Simulation summary

r2SCAN meta-GGA run on Na2MgCdCl6 in R3 finished: electron band mass = 0.54 mₑ
r2SCAN meta-GGA run on ScMgIn2 in Cmcm, No. 63 finished: wavelength of the dip in reflectivity = 480 nm, reflectivity at the dip wavelength = 54 %